Calculated properties

When a sheet of VOCl (Pmmn) (1 layer) is calculated with LDA+U, the ionization potential (IP) is 6.94 eV. We ran DFT (PBEsol) on a (001)-oriented slab of hafnium dioxide (thickness ~8 Å, Ta replacing the outermost Hf atoms) and found that its ionization potential (IP) is 3.38 eV. We ran DFT (PBEsol) on the scheelite-type calcium molybdenum oxide (001) surface (I41/a, no. 88) (8.7 Å thick film) and found that its ionization potential (IP) is 7.54 eV. When the AlAs3GaIn (010) surface (Imm2, no. 44) (4.1 Å thick film) is calculated with PBE0@PBE, the ionization potential (IP) is 5.99 eV. We ran DFT-LDA on the (001) facet of low cristobalite (silicon dioxide) (8.9 Å thick film) and found that its ionization potential (IP) is 8.38 eV. Experimentally, SiO2 (amorphous) has an ionisation energy of 9.4 eV. When the CGe3 (11-20) surface (R3m, no. 160) (3.7 Å thick film) is calculated with DFT (PBEsol), the ionization potential (IP) is 4.63 eV. We ran HSE06@PBE on the Al6AsP3Sb2 (100) surface (C2, no. 5) (18.4 Å thick film) and found that its ionization potential (IP) is 5.57 eV. When an isolated sheet of MoSSe (Cm, no. 8) (thickness 1 layer) is calculated with rev-vdW-DF2 (remark: doubtful), the ionization potential (IP) is 5.62 eV.